According to DFT-r2SCAN, the Ag$_\text{Zn}$ defect in wurtzite ZnO (most favourable atomic arrangement for each defect charge) (remark: not checked against measurements) has a lowest principal value of the elastic dipole tensor for q = -1, E$_{F}$ = E$_{VBM}$ (positive = expansive) of 5.8 eV, an elastic dipole tensor, middle principal component, q = -1, E$_{F}$ at VBM, positive if the defect expands the lattice of 5.8 eV and a most positive principal value of the elastic dipole tensor for charge state -1, Fermi level pinned at the VBM (positive for an expansive defect) of 6.7 eV. According to DFT-HSE06, the (Pt$_\text{Si}$ + Sn$_\text{Si}$) complex in Si-I (most favourable atomic arrangement for each defect charge) has a lowest principal value of the elastic dipole tensor for q = -1, E$_{F}$ = E$_{VBM}$ (positive = expansive) of -2.2 eV, an elastic dipole tensor, middle principal component, q = -1, E$_{F}$ at VBM, positive if the defect expands the lattice of 5.6 eV and a most positive principal value of the elastic dipole tensor for charge state -1, Fermi level pinned at the VBM (positive for an expansive defect) of 14.4 eV. At the DD-r²SCAN level, the (Sr$_\text{Hf}$ + Ti$_\text{Hf}$) complex in ferroelectric orthorhombic HfO$_{2}$ (most favourable atomic arrangement for each defect charge) (remark: the pair may not be bound; the supercell may bias an open shell's anisotropy; not checked against measurements) shows a lowest principal value of the elastic dipole tensor for q = -3, E$_{F}$ = E$_{VBM}$ (positive = expansive) of 15.8 eV, an elastic dipole tensor, middle principal component, q = -3, E$_{F}$ at VBM, positive if the defect expands the lattice of 21.5 eV and a most positive principal value of the elastic dipole tensor for charge state -3, Fermi level pinned at the VBM (positive for an expansive defect) of 30.8 eV. At the DFT-r2SCAN level, the (Ca$_\text{Al}$ + N$_\text{O}$) complex in corundum (Al$_{2}$O$_{3}$) (most favourable atomic arrangement for each defect charge) (remark: not checked against measurements) shows a lowest principal elastic dipole moment at charge 0 (positive sign: defect expands the lattice) of 17.2 eV, a median of the three elastic dipole tensor eigenvalues for the defect with charge 0 (positive when the crystal tends to expand) of 21.9 eV and an elastic dipole tensor, max. principal value (q = 0, > 0 for expansion) of 30.6 eV. According to DFT-HSE06, the (Ga$_\text{Si}$ + S$_\text{C}$) complex in 4H-SiC (No. 186) (most favourable atomic arrangement for each defect charge) (remark: not checked against measurements) has a lowest principal value of the elastic dipole tensor for q = +1, E$_{F}$ = E$_{VBM}$ (positive = expansive) of 16.3 eV, an elastic dipole tensor, middle principal component, q = +1, E$_{F}$ at VBM, positive if the defect expands the lattice of 19.4 eV and a most positive principal value of the elastic dipole tensor for charge state +1, Fermi level pinned at the VBM (positive for an expansive defect) of 21.5 eV. According to HSEsol, the (Ca$_\text{Ga}$ + Mg$_\text{Ga}$) complex in monoclinic Ga$_{2}$O$_{3}$ (most favourable atomic arrangement for each defect charge) (remark: not checked against measurements) has a lowest principal elastic dipole moment at charge 0 (positive sign: defect expands the lattice) of 6.6 eV, a median of the three elastic dipole tensor eigenvalues for the defect with charge 0 (positive when the crystal tends to expand) of 21.0 eV and an elastic dipole tensor, max. principal value (q = 0, > 0 for expansion) of 25.1 eV. According to DFT-HSE06, the (Zn$_\text{Al}$ + Zr$_\text{Al}$) complex in w-AlN (most favourable atomic arrangement for each defect charge) (remark: not checked against measurements) has a lowest principal elastic dipole moment at charge 0 (positive sign: defect expands the lattice) of 11.8 eV, a median of the three elastic dipole tensor eigenvalues for the defect with charge 0 (positive when the crystal tends to expand) of 17.9 eV and an elastic dipole tensor, max. principal value (q = 0, > 0 for expansion) of 18.6 eV. According to DFT-HSE06, the (B$_\text{Si}$ + N$_\text{O}$) complex in α-quartz SiO$_{2}$ (No. 154) (most favourable atomic arrangement for each defect charge) (remark: the supercell may bias an open shell's anisotropy; not checked against measurements) has a lowest principal value of the elastic dipole tensor for q = +1, E$_{F}$ = E$_{VBM}$ (positive = expansive) of -22.6 eV, an elastic dipole tensor, middle principal component, q = +1, E$_{F}$ at VBM, positive if the defect expands the lattice of -1.6 eV and a most positive principal value of the elastic dipole tensor for charge state +1, Fermi level pinned at the VBM (positive for an expansive defect) of 7.1 eV.